r2SCAN+U gives Ni3VO4(AsO4) (#12) a max. phonon frequency of 919 cm-1, a highest LO phonon frequency at Γ of 919 cm-1, an average phonon frequency of 397 cm-1, a Debye temperature θD from the average phonon frequency of 762 K, a maximum phonon gap of 132 cm-1 and a zero-point energy of 73.9 meV per atom.
r2SCAN gives Ba2CuSbO6 (#139) (remark: has imaginary modes; may be too low, without LO-TO splitting) a max. phonon frequency of 708 cm-1.